Simulation summary

When a single Co adatom on Cu(100) under 3% of biaxial compression is calculated with r²SCAN+rVV10, the energy change on exchange with a surface atom is -0.185 eV.